DFT results

## N3≡Ga• + SH near the polar-face Si₃N₄/GaN interface, 0.6 Å into the GaN from interface 1, the Ga face, (0001), of GaN against Si3N4
HSE results
remark: one site in one model; a metastable level; a lower structure may be missing; the passivant also bonds to other atoms; a nearby site is lower; a lower state of another sort isn't counted; its depth differs with its charge; this method missed its lab check
defect transition level (+2/+1) above E_V of GaN: 1.23 eV

## V_Ga near the interface of HfO₂ with the (0001) face of GaN, 6.1 Å into the GaN from interface 1, the Ga face, (0001), of GaN against HfO2, at a site bonded to 4 N
HISS results
remark: one site in one model; a metastable level in HSE06; not converged with the cell's size; the same calculation in HSE06 missed its lab check
defect transition level (-2/-3) above E_V of GaN: 2.18 eV